DD-RSH-CAM with spin-orbit coupling predicts that orthorhombic ordered Mg0.8Cd0.2Se (No. 36) has a calculated excess of the least direct gap over the band gap by DD-RSH-CAM of 0.00 eV.
DD-RSH-CAM with spin-orbit coupling predicts that triclinic Ga2 Ge4 O12 (No. 2) has a calculated excess of the least direct gap over the band gap by DD-RSH-CAM of 0.01 eV.
DD-RSH-CAM with spin-orbit coupling predicts that tetragonal Cu4 Hf1 Te4 (No. 121) has a calculated excess of the least direct gap over the band gap by DD-RSH-CAM of 0.24 eV.
DD-RSH-CAM with spin-orbit coupling gives AgIn2PSe2 (I-4m2) a calculated excess of the least direct gap over the band gap by DD-RSH-CAM of 0.00 eV.
DD-RSH-CAM with spin-orbit coupling gives rhombohedral Ga7 Te10 (No. 155) a calculated excess of the least direct gap over the band gap by DD-RSH-CAM of 0.09 eV.
DD-RSH-CAM with spin-orbit coupling predicts that rhombohedral Ca1 Hg1 O2 (No. 166) has a calculated excess of the least direct gap over the band gap by DD-RSH-CAM of 0.43 eV.
DD-RSH-CAM with spin-orbit coupling predicts that rhombohedral Ca3 Ge1 N3 (No. 148) has a calculated excess of the least direct gap over the band gap by DD-RSH-CAM of 0.41 eV.
DD-RSH-CAM with spin-orbit coupling predicts that AgAl3As2Te2 (P-4m2) has a calculated excess of the least direct gap over the band gap by DD-RSH-CAM of 0.02 eV.
DD-RSH-CAM with spin-orbit coupling gives monoclinic Bi1 In1 Li4 O6 (No. 5) a calculated excess of the least direct gap over the band gap by DD-RSH-CAM of 0.15 eV.
DD-RSH-CAM with spin-orbit coupling predicts that tetragonal Au1 Li3 O3 (No. 136) has a calculated excess of the least direct gap over the band gap by DD-RSH-CAM of 0.18 eV.
DD-RSH-CAM with spin-orbit coupling predicts that monoclinic Ge1 Se3 Si1 (No. 12) has a calculated excess of the least direct gap over the band gap by DD-RSH-CAM of 0.03 eV.
DD-RSH-CAM with spin-orbit coupling gives orthorhombic O5 Sn2 Sr1 (No. 55) a calculated excess of the least direct gap over the band gap by DD-RSH-CAM of 0.16 eV.
DD-RSH-CAM predicts that BeAl2SiN4 (Pc) has a calculated excess of the least direct gap over the band gap by DD-RSH-CAM of 0.00 eV.
DD-RSH-CAM with spin-orbit coupling predicts that SrCdZn2S4 (I-42m) has a calculated excess of the least direct gap over the band gap by DD-RSH-CAM of 0.00 eV.
DD-RSH-CAM with spin-orbit coupling predicts that tetragonal SrHfO3 (I4/mcm) has a calculated excess of the least direct gap over the band gap by DD-RSH-CAM of 0.06 eV.
DD-RSH-CAM with spin-orbit coupling predicts that triclinic Ga2 O5 Si1 (No. 2) has a calculated excess of the least direct gap over the band gap by DD-RSH-CAM of 0.06 eV.
DD-RSH-CAM with spin-orbit coupling gives tetragonal ordered Mg0.5Cd0.5Se (No. 115) a calculated excess of the least direct gap over the band gap by DD-RSH-CAM of 0.00 eV.
DD-RSH-CAM with spin-orbit coupling gives hexagonal Ga1 Lu1 O3 (No. 185) a calculated excess of the least direct gap over the band gap by DD-RSH-CAM of 0.05 eV.
DD-RSH-CAM with spin-orbit coupling gives tetragonal ordered Mg0.75Zn0.25Te (No. 121) a calculated excess of the least direct gap over the band gap by DD-RSH-CAM of 0.00 eV.
DD-RSH-CAM predicts that orthorhombic O5 Sc2 Ti1 (No. 36) has a calculated excess of the least direct gap over the band gap by DD-RSH-CAM of 0.05 eV.
DD-RSH-CAM predicts that Ho3ScO6 (R-3) (remark: 4f levels left out) has a calculated excess of the least direct gap over the band gap by DD-RSH-CAM of 0.01 eV.
DD-RSH-CAM with spin-orbit coupling predicts that tetragonal Ag1 In1 Mg2 Te4 (No. 121) has a calculated excess of the least direct gap over the band gap by DD-RSH-CAM of 0.00 eV.
DD-RSH-CAM with spin-orbit coupling gives tetragonal Ag2 Mg1 S4 Si1 (No. 121) a calculated excess of the least direct gap over the band gap by DD-RSH-CAM of 0.11 eV.
DD-RSH-CAM with spin-orbit coupling gives hexagonal YGaO3 (No. 185) a calculated excess of the least direct gap over the band gap by DD-RSH-CAM of 0.06 eV.